When the (101̄0) surface plane of NiAs-type VP (5.3 Å film) is calculated with GGA-PBEsol, the mean NN distance is 2.339 Å, the separation of the film's two opposite outermost atomic planes is 4.627 Å and the shortest interatomic distance is 2.326 Å.

We ran GGA-PBE on the (112̄0) surface plane of ordered Cs₀.₅Na₀.₅Cl (R3̄m) (8.9 Å film) and found that its mean NN distance is 2.882 Å, its separation of the film's two opposite outermost atomic planes is 8.184 Å and its shortest interatomic distance is 2.694 Å.